Task: estimate the HSE06 result for monoclinic CaLaMg4As4 (space group C2/m) (remark: doubtful: it includes the strain energy of another functional's geometry).
Answer: mixing enthalpy with respect to P-3m1 CaMg2As2 and P-3m1 LaMg2As2 18.31 meV per atom